First-principles data

- elementary step CH3OH(ad) → CH3O(ad) + H(ad) on acac-modified Ru(0001) (ligand density 2.5 nm⁻²), 1.59 nm² cell, acac: acetylacetonate: harmonic transition-state theory on r2SCAN+rVV10//rev-vdW-DF2 (remark: the same calculation in rev-vdW-DF2 missed its lab check on clean surfaces' barriers) log10 of the forward rate constant in s⁻¹ (200 °C) 7.3, log10 of the forward rate constant in s⁻¹ (300 °C) 8.5, log10 of the forward rate constant in s⁻¹ (400 °C) 9.3, log10 of the backward rate constant in s⁻¹ (300 °C, per site at unit coverages) 3.8
- adlayer of dmap on Ni/Si-terminated NiSi(010) (axes b < a < c), 1.16 nm² cell, dmap: 1-dimethylamino-2-propoxide: rev-vdW-DF2 (remark: a wider cell binds a lone adsorbate more strongly) work function (0.9 per nm²) 3.62 eV, mean Bader charge per adsorbate (0.9 per nm²) -0.83 e
- CoCl2(10-14) surface, reaction Co* + 2 Cl* + N2H4(g) → Co vacancy + CoCl2(N2H4)(g) at a top Co atom (originally bonded to 5 Cl), cell area 1.49 nm²: ωB97M-V//r2SCAN+rVV10 (remark: not checked against measurements) overall reaction energy per atom removed 1.86 eV
- V_As + H near the Al2O3/In0.5Ga0.5As(001) interface with cation termination, d = 2.0 Å into In0.5Ga0.5As, measured from interface 1 (Al2O3 on the upper, cation-terminated (001) face of In0.5Ga0.5As): r2SCAN meta-GGA (remark: one site in one model; includes a wider rearrangement of the stack; the passivant doesn't stay bonded at the defect; not checked against measurements) binding energy (positive if bound) relative to a free H atom (charge -2 before and after) 2.36 eV
- Co(CO)3(NO) + SiH2Cl2 reaction Co(CO)3(NO)(g) + 2 SiH2Cl2(g) → CoSi2(s) + 3 CO(g) + NO(g) + 4 HCl(g): optB88-vdW//rev-vdW-DF2 (remark: this method missed its lab check, putting depositions too far uphill) electronic reaction energy 5.58 eV, reaction free energy with each gas at 1 bar (200 °C) 2.24 eV, reaction free energy with each gas at 1 bar (300 °C) 1.60 eV, reaction free energy with each gas at 1 bar (400 °C) 0.97 eV
- reaction Al(CH3)3* → Al(CH3)2* + CH3* on Al-terminated γ-TiAl(110) precovered with 8.8 Cl per nm², A = 1.37 nm²: harmonic transition-state theory on rev-vdW-DF2 (remark: this method missed its lab check on clean surfaces' barriers; the surface itself rearranges; the layer rearranges into a lower form than its reference; an adsorbed state may be short-lived; the layer has a lower arrangement that the search missed; counts from the reactant's rearranged layer; the search may have missed a lower arrangement of the layer; may include a further rebuilding of the surface; the layer is metastable) log10 of the forward rate constant in s⁻¹ (200 °C) 7.6, log10 of the forward rate constant in s⁻¹ (300 °C) 8.6, log10 of the forward rate constant in s⁻¹ (400 °C) 9.2
- SrF2(111) surface, reaction Sr* + 2 F* + 2 iPrOH(g) → Sr vacancy + Sr(OiPr)2(g) + 2 HF(g) at a top Sr atom (originally bonded to 7 F), cell area 1.29 nm²: ωB97M-V//r2SCAN+rVV10 (remark: r2SCAN+rVV10 missed its lab check on which materials etch) overall reaction energy per atom removed 8.25 eV
- OH-terminated α-cristobalite SiO2(101) with 4.9 single Si-OH groups per nm², band of the C-H stretch of CH bonded to two C and Ru (5 modes per cell) at the reacting site before the step O-Ru(C5H5)(CO)2* + H2O → O-Ru(OH)(CO)2* + CpH (earlier: RuCpEt(CO)2 binds at O-H and loses Et as C2H6), simulation cell of 1.6 nm²: rev-vdW-DF2 (remark: such values missed their lab check in r2SCAN+rVV10) harmonic wavenumber (intensity-weighted mean) 3160 cm-1
- Co_4 cluster on the clean m-WO3(001) surface, lowest-lying isomer found, unreacted with the support: HSE06+D3(BJ)//r2SCAN+rVV10 (remark: the same calculation in r2SCAN+rVV10 missed its lab check; may include a change of the surface itself; an atom lies within the surface; includes the cost of raising sunken adatoms to the surface; the heaped form may be barely stable, or a saddle) binding energy per atom against isolated adatoms (positive if bound) -0.91 eV
- TiSi2O6 in non-crystalline form, one Ne atom, at one cell's bottleneck, in a ring of 3 Ti, 4 Si and 7 O atoms, centred 2.22 Å from the nearest atom of the undisturbed glass, closest contact Ne to O 2.40 Å, at the transition state: r2SCAN+rVV10 (remark: a learned potential made the glass) harmonic wavenumber of the guest with the glass held still (highest mode) 280 cm-1, harmonic wavenumber of the guest with the glass held still (2nd highest mode) 210 cm-1
- aqueous cleavage of the Si-O bond of Si(CH3)2-O in the ring Si(CH3)2O(SiH2O)3 (a cluster model of a low-k organosilicate) by acid hydrolysis with H3O⁺, plus 3 explicit H2O, etchant conc. 1 M, proceeding associatively: r2SCAN-D4/SMD//B3LYP-D4 (remark: this method missed its lab check; the change with temperature is unreliable; probably too high, as the hydronium must stay beside the bond) log10 of the Eyring rate per bond in s⁻¹ (80 °C, 1 mol/L of etchant) -4.3, log10 of the Eyring rate per bond in s⁻¹ (160 °C, 1 mol/L of etchant) -2.8
- regular O atom (as a self-trapping site) near the interface of amorphous HfO2 on amorphous SiO2, a-HfO2 side, 1.1 Å from interface 1, site with 2 Hf nearest neighbors: r2SCAN meta-GGA (remark: one site in one model; shallow levels aren't counted) stable charge across the gap of amorphous HfO2 0.00 e
- the reaction Ni(CO)4(g) + 2 Al(CH3)2Cl(g) → NiAl(s) + Al(CH3)Cl2(g) + 4 CO(g) + 3 CH3(g): RPBE//rev-vdW-DF2 (remark: this method missed its lab check, putting depositions too far uphill) electronic reaction energy 6.57 eV, reaction free energy with each gas at 1 bar (200 °C) 2.97 eV, reaction free energy with each gas at 1 bar (300 °C) 2.32 eV, reaction free energy with each gas at 1 bar (400 °C) 1.67 eV
- diffusion of the W self-interstitial along the coincidence interface of tetragonal WSi2(110) with Ti-terminated TiN(111), 4:9 coincidence cell, rotation angle 0.2°, TiN strained by 1.2% and 0.4%: RPBE (remark: the same calculation in r2SCAN missed its lab check; an idealized interface; may depend on the cell's width; the defect's lowest form includes an antisite, and might come apart) segregation energy from the same defect in bulk WSi2 (negative if bound) -3.63 eV
- GaN:Sn (P63mc, [Sn] = 2.7×10²¹ cm⁻³, 6.25% of N sites), periodically doped with neutral impurities, r2SCAN cell parameters from before doping, excluding SOC: LAK on r2SCAN geometries (remark: not checked against measurements) computed change in the band gap on doping (between the host-like band edges) 0.032 eV
- Si(100)-(2×1), with one Cl on each dimer atom, etch step ClF3(g) → ClF (near the surface, with no covalent bond to it) + F (held as an anion, near the surface but with no covalent bond to it) + F (on the site's own Si), with the surface's Si-Si parted (the first reaction of ClF3 near the Si-Si dimer bond of (*Si)2(*SiCl)SiCl), 1.18 nm² cell: HSE06-D3(BJ)//r2SCAN+rVV10 (remark: its k-points omit Γ, so the gap may be too wide) computed gap of the thin slab with its surface states (before the step) 1.95 eV, highest occupied level of the slab (before the step, relative to vacuum) -6.55 eV, lowest unoccupied level of the slab (before the step, relative to vacuum) -4.60 eV, computed gap of the thin slab with its surface states (at the transition state) 0.92 eV